| crystal | space group | case | method | surface energy σ [J m-2] |
|---|---|---|---|---|
| cubic Li3Bi(210) surface | Fm-3m | - | r²SCAN+rVV10 | 0.7 |
| LaCo3Si2 | Imma | (011) surface, no spin | r²SCAN | 2.0 |
| tetragonal AgCu2PTe4(211) surface | I-42m | - | r²SCAN+rVV10 | 0.5 |
| Co5Al3 | Cmmm | (110) surface | r²SCAN | 2.5 |